Calculated properties

Task: estimate the HSE06+D3(BJ)//r²SCAN+rVV10 result for a supported Al4 cluster on low-cristobalite SiO2(101) covered with OSiMe3 at 2.4 groups/nm² and OH at 2.4 groups/nm² (lowest-energy geometry found, no chemical reaction with the support) (remark: the same calculation in r2SCAN+rVV10 missed its lab check; may include a change of the surface itself; an atom lies within the surface; includes the cost of raising sunken adatoms to the surface; rests on an intact structure that is metastable against reacting with the surface).
Answer: binding energy per atom against isolated adatoms (positive if bound) 0.87 eV

Task: estimate the DFT-LDA result for rutile TiO2 with 1 Y for Ti and 1 interstitial Li in 16 formula units (lowest arrangement found, stress-free, space group P1, the ideal rutile cell's axes a ≤ b, single domain at 0 K and fixed strain) (remark: the same calculation in r2SCAN+rVV10 missed its lab check; the rutile cell can't hold a distortion that may lower it; undoped rutile TiO2 comes out much too soft).
Answer: permittivity between fields of ±1 MV/cm (along c) 187, polarization induced by 1 MV/cm (along c, in the stiffer sense) 16.08 μC/cm², energy density stored at 1 MV/cm (along c, in the stiffer sense) 7.76 J/cm³, polarization induced by 1 MV/cm (along c, in the softer sense) 16.84 μC/cm² and energy density stored at 1 MV/cm (along c, in the softer sense) 8.12 J/cm³

Task: estimate the DD-PBE0 on HSE06 geometries result for a complex of a substitutional Ca impurity at the Al site and a substitutional Mg impurity at the Al site in 2H-AlN (charge +1, spin 3/2, about Cs symmetry, nucleus: Al with 4 N at 1.85 to 1.95 Å, 4.08 Å from the atom with the most spin, mean of 2 alike) (remark: a state with opposed spins is lower; the ground state is unsure).
Answer: quadrupole coupling eQVzz/h of ²⁷Al 11.1 MHz and net spin on the atom (in its Voronoi cell) -0.002 electrons

Q: What does r2SCAN meta-GGA give for an O atom (bonded to 4 In; 3.55 Å from the defect) at an O vacancy (charge 0; the missing O was bonded to 3 In; nearest metals In at 2.1 Å, In at 2.2 Å, In at 2.8 Å, In at 3.6 Å and In at 3.6 Å) in non-crystalline In–Ga–Zn oxide with [In]:[Ga]:[Zn] = 10:1:1 (remark: not checked against measurements; a learned potential made the glass; it may ionize in a larger cell; includes a lasting rearrangement of the glass; with the core hole its sign may differ)?
A: The initial-state O 1s binding-energy shift (relative to its element's mean in the defect-free film) is 0.43 eV and the initial-state O 1s binding-energy shift (relative to the same atom without the defect) is 0.62 eV.

Q: What does r2SCAN meta-GGA give for ZrO2:(Ga,V) in the polar Pca2₁ phase, on 9.38% and 9.38% of cation sites respectively (unstressed, disorder represented by a single Zr26Ga3V3O64 quasirandom cell) (remark: not checked against measurements; the polar phase is strongly distorted)?
A: The mean optical permittivity is 5.19.

Task: estimate the r²SCAN+rVV10 on rescaled r²SCAN geometries result for interstitial Cl in ZrB2 (P6/mmm) (most stable site, Cl next to 2 B, Cl taken from HCl with release of H2) (remark: not checked against measurements).
Answer: solution energy (without zero-point energy) 11.86 eV and solution energy (with zero-point energy from r2SCAN) 11.91 eV

Task: estimate the HSE06 on r²SCAN geometries result for an O atom (bonded to 3 Ga at 1.83 to 2.00 Å) in amorphous In-Ga oxide (In:Ga = 1:5) (defect-free, quenched sample 6) (remark: such values missed their lab check; a learned potential made the glass).
Answer: quadrupole coupling C_Q of ¹⁷O 6.17 MHz

Q: What does r²SCAN+rVV10 give for a single tungsten adatom on Mo(110) whose surface layer is a quarter Ge (remark: the added element's arrangement is assumed)?
A: The distance to the nearest Mo atom (at the easiest hop's saddle) is 2.27 Å, the height above the clean surface's outermost atom (at the easiest hop's saddle) is 1.49 Å, the Bader charge (at the easiest hop's saddle) is -0.07 e and the magnitude of its Hirshfeld spin moment (at the easiest hop's saddle) is 0.00 μB.

Task: estimate the DFT-LDA result for an uncharged 180° domain wall in a CuInP2S6-type monolayer of CuGaP2Se6 (started between two rows of mobile ions, two walls per 2 cells) (remark: not checked against measurements; the wall may be at a saddle, and functionals differ widely).
Answer: wall energy (negative if stripes are preferred) -6.13 meV/Å and peak polar displacement between the walls as a share of the uniform layer's 1.03

Task: estimate the r2SCAN meta-GGA result for In interstitial migration in VN (P-6m2) (remark: not checked against measurements).
Answer: migration barrier (within the (001) plane) 1.98 eV, migration barrier (in all three dimensions) 2.87 eV and solution energy at the highest saddle (against bulk In) 17.64 eV

Q: What does r²SCAN + defect scattering theory give for F at a vacancy of Ni near Ni on Al's site in Ni2Al3 (P-3m1) (replacing one 1a Al atom) (remark: not checked against measurements)?
A: The residual resistivity in the dilute limit (averaged over directions) is 39.0 μΩ cm per at.%, the residual resistivity in the dilute limit (along a) is 32.9 μΩ cm per at.% and the residual resistivity in the dilute limit (along c) is 51.2 μΩ cm per at.%.

Q: What does r²SCAN+rVV10 give for a shorted capacitor of tetragonal (P4mm) BaTiO3 (001) between Pt(001) electrodes (17 cation planes thick, ending in TiO2, fcc Pt strained to fit the film, abrupt single-domain model, with Nb in place of all the outermost cations at its top interface, polarized toward the top interface, at the interface that the polarization points away from) (remark: not checked against measurements)?
A: The areal density of contacts from the film's O to the electrode's Pt is 12.7 per nm², the shortest length of contacts from the film's O to the electrode's Pt is 2.10 Å, the mean length of contacts from the film's O to the electrode's Pt is 2.11 Å, the areal density of contacts from the film's Ti to the electrode's Pt is 25.4 per nm², the shortest length of contacts from the film's Ti to the electrode's Pt is 2.93 Å and the mean length of contacts from the film's Ti to the electrode's Pt is 2.94 Å.

Q: What does r²SCAN+rVV10 give for one Nb atom on free-standing monolayer InSe with one Se vacancy in the upper face (remark: not checked against measurements; the highest hop lies on one face, not in the crossing; assumes that the spin changes freely)?
A: The barrier to pass through the sheet from its deepest site is 1.88 eV.

Q: What does r²SCAN+rVV10 give for the reaction Sn (adatom) + Si (top layer) → Sn (top layer) + Si (adatom) (an adatom's exchange into the top layer) on bare Si0.75Ge0.25(001)-2×1 surface, epitaxially strained to silicon (−1.0%) (A = 2.36 nm² per surface cell) (remark: not checked against measurements; one random arrangement of the alloy)?
A: The reaction energy is 0.22 eV.

Task: estimate the r2SCAN meta-GGA result for m-ZrO2 (P21/c) with 1.56% N and 1.56% H on the anion sublattice (no applied stress or strain, modeled with a Zr32O62NH cell) (remark: not checked against measurements).
Answer: mean optical permittivity 4.91

Task: estimate the r²SCAN+rVV10 result for the etch step *OH + *OH → *O + H2O(g) (H2O forming from OH and a neighbouring OH; once the site has reacted with 2 HF) on bare amorphous Al2O3 (at a site with one O that starts bonded to H at 0.97, Al at 1.86 and Al at 1.87 Å, whose 0.97 Å bond breaks, 1.11 nm² cell) (remark: not checked against measurements; one patch of a glass that a learned potential made; the initial surface may have a lower form).
Answer: activation barrier 1.51 eV and reverse barrier (from the adsorbed products) 0.24 eV

Task: estimate the optB88-vdW on rev-vdW-DF2 geometries result for an ordered monolayer of the alcohol C18H38O (R-OH → RO* + H*, R = octadecyl, H* on a surface anion) on bare (100)-oriented MgO surface (remark: this kind of calculation missed its lab check; at one density or more, protons moved, so the layer isn't quite the equation's product).
Answer: packing density with the lowest energy per molecule (out of 3.25, 3.79 and 4.55) 4.55 molecules/nm²

Q: What does rev-vdW-DF2 give for the band of the Si-H stretch of SiH bonded to three Si (one mode per cell) at the reacting site before the step H* + H* → H2(g) (at the two atoms of one dimer (Si-H and Si-H)) on otherwise clean Si0.75Ge0.25(001)-2×1 (2.4 nm² cell) (remark: not checked against measurements)?
A: The infrared intensity (per cell, field normal to the surface) is 21 km/mol.

Task: estimate the PBEsol on HSE06 geometries result for a substitutional Sb atom in C (Fd-3m) (charge 0, spin 1/2, about C3v symmetry, nucleus: C with 4 C at 1.53 to 1.55 Å, 4.39 Å from the atom with the most spin, mean of 3 alike) (remark: the cell is far too small for this state).
Answer: isotropic ¹³C hyperfine coupling a 39.4 MHz, axial ¹³C hyperfine coupling b (A∥ = a + 2b) 0.40 MHz and net spin on the atom (in its Voronoi cell) 0.009 electrons

Q: What does DFT (PBEsol) give for the band of the bend of OH bonded to Ga and In (the highest in wavenumber of 4 such; one mode per cell) at the reacting site after the step O-H* + WF6 → O-WF5* + HF on amorphous InGaZnO4 with 6.9 OH per nm² (1.2 nm² cell) (remark: such values missed their lab check in r2SCAN+rVV10; one small patch, and a learned potential made the glass; the product may have lower forms)?
A: The harmonic wavenumber is 1128 cm-1.

Q: What does r²SCAN on r²SCAN+rVV10 geometries give for a surface Y atom (bonded to 5 O, and to 2 O of the adsorbate; 1.4 Å below the adsorbate-free surface's top heavy atom) beside reacted acetylacetone (enol) (split into C5H7O2 (on Y) and H (on O)) on fluorinated bixbyite Y2O3(111), with 3.1 bridging F per nm² (coverage 0.52 per nm²) (remark: other products may be lower)?
A: The Bader charge of Y (ground state) is 2.25 e and the Bader charge of Y (with the core hole, counting its charge) is 2.57 e.

Task: estimate the HSE06 (partly with r²SCAN force constants) + T-matrix and Boltzmann transport result for Fe on Ga's site in α-Ga2O3 (R-3c) (charge +2, 3 unpaired electrons, no free-carrier scattering, 1e20 defects/cm³) (remark: the same calculation in r2SCAN missed its lab check on dopants that give free carriers; leaves out scattering by the defect's spin or reorientation).
Answer: mean phonon-defect scattering rate from the mass change alone (1.5 THz) 0.010 ns⁻¹, mean phonon-defect scattering rate from the mass change alone (2 THz) 0.035 ns⁻¹, mean phonon-defect scattering rate from the mass change alone (3 THz) 0.24 ns⁻¹, mean phonon-defect scattering rate from the mass change alone (4 THz) 1.5 ns⁻¹, mean phonon-defect scattering rate from the mass change alone (6 THz) 4.2 ns⁻¹ and mean phonon-defect scattering rate from the mass change alone (8 THz) 6.0 ns⁻¹

Q: What does PBEsol on HSE06 geometries give for a substitutional Cu atom in diamond-cubic Ge (Fd-3m) (at the measured lattice, charge -2, spin 1/2, about Cs symmetry, nucleus: Ge with 4 Ge at 2.45 to 2.47 Å, 5.95 Å from the atom with the most spin, mean of 2 alike) (remark: probably depends on the cell's size; sensitive to the k-mesh; the isotropic part lacks core polarization)?
A: The isotropic ⁷³Ge hyperfine coupling a is -10.2 MHz and the axial ⁷³Ge hyperfine coupling b (A∥ = a + 2b) is -1.86 MHz.

Q: What does ωB97M-V/SMD//B3LYP-D4 give for the aqueous oxidation of the Si-Si bond of SiF3-SiH2F (a cluster model of silicon) by HO2⁻ (3 further explicit waters, etchant at 1 mol/L, multistep oxidation) (remark: this method missed its lab check)?
A: The electronic energy of the reactant complex relative to the separated reactants is -45.2 kJ/mol, the electronic energy of the first transition state relative to the separated reactants (Si-O forms and 2 H transfers) is -44.3 kJ/mol, the electronic energy of the first intermediate relative to the separated reactants (adduct) is -151.2 kJ/mol, the electronic energy of the second transition state relative to the separated reactants (Si-O forms, Si-O breaks and H transfer) is -98.3 kJ/mol, the electronic energy of the second intermediate relative to the separated reactants (with the bond whole) is -134.6 kJ/mol and the electronic energy of the third transition state relative to the separated reactants (Si-O forms, Si-Si breaks, O-O breaks and H transfer) is -103.1 kJ/mol.

Task: estimate the RPBE//rev-vdW-DF2 result for the reaction Ru(cyclo[C(CH2CH2)CHCHCHCH])(EtCp)* → Ru(EtCp)* + cyclo[C(CH2CH2)CHCHCHCH]* on Al/Ru-terminated RuAl(110) (remark: an adsorbate's ring lies on the surface, and has nearly left its metal).
Answer: activation barrier from the adsorbed reactant 0.59 eV

Task: estimate the r²SCAN on HSE06 geometries result for a complex of a substitutional C impurity at the O site and a substitutional Ta impurity at the Hf site in HfZrO4 (Pc) (polar orthorhombic phase, Hf and Zr in alternate (001) planes, charge 0, spin 1/2, on the O site with 2 Hf and 1 Zr at a mean 2.11 Å, about C1 symmetry, nucleus: Zr with 6 O at 2.04 to 2.30 Å and 1 C at 2.26 Å, 2.26 Å from the atom with the most spin) (remark: this charge is never the stable one).
Answer: net spin on the atom (in its Voronoi cell) 0.005 electrons

Q: What does transition-state theory on rev-vdW-DF2//r²SCAN+rVV10 give for the reaction AsH2C(CH3)3(g) + CH3* → AsHC(CH3)3* + CH4(g) (exchange with a surface group; the molecule's H atom bonds to the surface group's C atom, and the rest of the molecule stays on the surface) at a surface In atom at the trench's edge on β2(2×4) reconstruction of otherwise bare InAs(001) (with an H-terminated As neighbour, 2.96 nm² supercell) (remark: not checked against measurements)?
A: The log10 of the rate constant of crossing the barrier in s⁻¹ (from the adsorbed state, 400 °C) is 3.5, the log10 of the rate constant of crossing the barrier in s⁻¹ (from the adsorbed state, 550 °C) is 5.1 and the log10 of the rate constant of crossing the barrier in s⁻¹ (from the adsorbed state, 700 °C) is 6.2.

Task: estimate the ωB97M(2) with measured sublimation enthalpies and rev-vdW-DF2's formation energy of the solid result for the reaction NiCp2(g) + SiH3CH3(g) → NiSi(s) + 5/3 CpH(g) + 2/3 CH2CHCCH(g) + 5/3 H2(g) (remark: the same calculation in ωB97M-V missed its lab check).
Answer: reaction enthalpy at 298 K 1.19 eV

Q: What does harmonic transition-state theory on rev-vdW-DF2 give for MoOCl4* → MoCl4* + O* on H-precovered, Si-terminated tetragonal MoSi2(112) (7.3 H/nm²) (in-plane cell area 1.24 nm²) (remark: this method missed its lab check on clean surfaces' barriers; the barrier may be too high, as the path starts above the reactants' lowest state; the surface itself rearranges; the layer rearranges into a higher form than its reference, and a lower one may exist; any barrier to entering the layer is left out; may be too fast, as any rise to the separated fragments isn't counted)?
A: The log10 of the reaction probability per collision from the gas (300 °C, if the layer doesn't block it) is 0.0.

Task: estimate the HSE06 on r²SCAN geometries result for an O atom (bonded to 2 In and 1 Ga; 3.62 Å from the defect) at interstitial H (charge +1; as a hydroxyl; nearest metals Ga at 2.3 Å, Zn at 2.4 Å, Zn at 2.4 Å, Ga at 2.7 Å and Zn at 2.7 Å) in amorphous In-Ga-Zn oxide (In:Ga:Zn = 1:3:2) (remark: such values missed their lab check; a learned potential made the glass).
Answer: quadrupole coupling C_Q of ¹⁷O 3.98 MHz

Task: estimate the result of a mean-field microkinetic model on r²SCAN+rVV10//rev-vdW-DF2 (worse than guessing on published processes) for thermal Ru ALD (precursor: Ru(DMPD)2, reactant gas: O2, substrate: Ru(10-15)) (doses: 10 Pa for 2 s then 100 Pa for 10 s, with 5 s purges, dmpd: 2,4-dimethylpentadienyl) (remark: this model missed its lab check; every site acts as a step edge in the model; the precursor already loosens a ligand as it lands; the model has no sink for the precursor's carbon, so any that stays limits growth; no sign that the precursor is stable; saturation is unsure, as dense layers rebuild the surface).
Answer: highest temperature of the ALD window (scanned from 50 to 400 °C) 400 °C

Task: estimate the LAK on r²SCAN geometries result for an O atom (bonded to 3 Ga; 3.02 Å from the defect) at an O vacancy (charge +2; the missing O was bonded to 2 Ga and 1 Zn; nearest metals Zn at 2.0 Å, Ga at 2.3 Å, Ga at 2.6 Å, In at 3.0 Å and Ga at 3.7 Å) in non-crystalline In–Ga–Zn oxide with [In]:[Ga]:[Zn] = 1:4:1 (remark: such values missed their lab check; a learned potential made the glass; includes a lasting rearrangement of the glass).
Answer: quadrupole coupling C_Q of ¹⁷O 3.74 MHz